{"formula": "RhBa4O", "sg": "P2/m", "xc": "r2SCAN+rVV10", "D(E_F) [per eV per atom]": 0.42, "γ_bare [mJ/(mol K²)]": 6.00}
{"formula": "Dy3FeGaS7", "sg": "P63", "xc": "HSE06", "remark": "4f levels left out", "calculated band gap [eV]": 2.5}
{"formula": "Pt2CoTi", "sg": "I4/mmm", "xc": "r2SCAN+SOC", "orbital moment per Pt atom (M ∥ c) [μ_B]": 0.031, "m_orb(Ti) for M ∥ [110] [μ_B]": -0.025, "m_orb(Co) for M ∥ [110] [μ_B]": 0.068, "m_orb(Pt) for M ∥ [110] [μ_B]": 0.027}
{"formula": "Mg8AuZn2", "sg": "C2/m", "xc": "r2SCAN", "electric field gradient V_zz at Au [×10²¹ V/m²]": -8.06, "gold electric field gradient (EFG) asymmetry parameter": 0.63, "magnitude of the Au quadrupole coupling constant [MHz]": 107, "highest-frequency Au NQR line [MHz]": 56.7}
{"formula": "SiO2(101) [P41212] covered by LiB3O5(210) [Pna21]", "xc": "r2SCAN+rVV10", "work of separation per unit area [J m-2]": 1.76, "dipole potential step across the interface [eV]": 0.38}
{"formula": "ordered Hf0.5Zr0.5Au3", "sg": "C2/m", "xc": "r2SCAN", "hafnium electric field gradient (EFG) asymmetry parameter": 0.20}
{"formula": "Au6IrBa12", "sg": "R-3", "xc": "r2SCAN", "electric field gradient V_zz at Ir [×10²¹ V/m²]": -7.10, "iridium electric field gradient (EFG) asymmetry parameter": 0.00, "magnitude of the Ir quadrupole coupling constant [MHz]": 140, "highest-frequency Ir NQR line [MHz]": 70.0, "electric field gradient V_zz at Au [×10²¹ V/m²]": 13.6, "gold electric field gradient (EFG) asymmetry parameter": 0.77}
{"formula": "ZnAlON", "sg": "Pmc21", "case": "N on O's site, in equilibrium with the phases into which the crystal would decompose", "xc": "r2SCAN with HSE06 band edges", "formation energy at the VBM for charge state 0 [eV]": 1.54, "formation energy at the VBM for charge state -1 [eV]": 2.73}
{"formula": "gamma-BiB3O6", "sg": "P21/c", "case": "boron self-interstitial, optimal growth conditions for forming the defect", "xc": "r2SCAN with HSE06 band edges", "remark": "further charges may be stable", "formation energy at the VBM for charge state +2 [eV]": -1.59, "formation energy at the VBM for charge state +1 [eV]": 1.42}
{"formula": "GaAuV", "sg": "P4/nmm", "xc": "r2SCAN+SOC", "magnetocrystalline anisotropy constant [MJ/m³]": 0.039, "MAE [meV per magnetic atom]": 0.011}
{"formula": "NbGaBa2O6", "sg": "Fm-3m", "case": "gallium on the niobium site, optimal growth conditions for forming the defect", "xc": "r2SCAN with HSE06 band edges", "formation energy at the VBM for charge state -1 [eV]": 4.05, "formation energy at the VBM for charge state -2 [eV]": 5.18}
{"formula": "Ni4CoMo", "sg": "C2/m", "xc": "r2SCAN+SOC", "magnetocrystalline anisotropy constant [MJ/m³]": 0.88, "MAE [meV per magnetic atom]": 0.37, "μ₀H_a [T]": 3.9, "magnetic hardness parameter": 1.87, "theoretical maximum energy product [kJ/m³]": 63}
{"formula": "Sr2PtGa3Al4", "sg": "P-4m2", "xc": "r2SCAN", "electric field gradient V_zz at Pt [×10²¹ V/m²]": -12.9, "platinum electric field gradient (EFG) asymmetry parameter": 0.00}
{"formula": "1L WSe2 with a Ti0.9Sc0.1O1.95 overlayer", "xc": "r2SCAN", "remark": "a learned potential made the glass; this method failed its lab check", "gate dielectric density [g/cm^3]": 3.324, "gate dielectric optical permittivity ε_opt": 4.482}
{"formula": "BeLiKF4", "sg": "P63", "case": "positive charge carriers (holes)", "xc": "r2SCAN+SOC", "remark": "The holes are so heavy that they may hop rather than move in bands, which the calculation assumes", "highest power factor normalised by the relaxation time at 600 K [×10¹⁰ W/(m K² s)]": 11, "highest power factor normalised by the relaxation time at 900 K [×10¹⁰ W/(m K² s)]": 10}
{"formula": "In3IrLa3Si2", "sg": "P-62m", "case": "193Ir Mössbauer effect", "xc": "r2SCAN", "QS(Ir) [mm/s]": 1.27, "electric field gradient V_zz at Ir [×10²¹ V/m²]": 8.26, "iridium electric field gradient (EFG) asymmetry parameter": 0.00}